Simulation summary

r2SCAN+U shifted to the HSE06 gap gives O10P3V2 (P2_1/m, #11) a refractive index at 589 nm (along b) of 1.37, a refractive index at 589 nm (along a) of 1.63 and a refractive index at 589 nm (perpendicular to the ab plane) of 1.72.

r2SCAN+rVV10 shifted to the HSE06 gap predicts that C7H14N4OS (P-1) has a refractive index at 589 nm (at 36° from b) of 1.57, a refractive index at 589 nm (at 32° from c) of 1.76 and a refractive index at 589 nm (at 56° from a) of 2.30.

r2SCAN+rVV10 shifted to the HSE06 gap predicts that C10H8N2O4S (P-1, #2) has a refractive index at 589 nm (at 32° from a) of 1.56, a refractive index at 589 nm (at 61° from a) of 1.95 and a refractive index at 589 nm (at 21° from c) of 2.36.

r2SCAN+rVV10 shifted to the HSE06 gap gives BiInS2Se (P2_1/m, #11) a refractive index at 589 nm (at 33° from c) of 3.32, a refractive index at 589 nm (at 27° from a) of 3.73 and a refractive index at 589 nm (along b) of 3.80.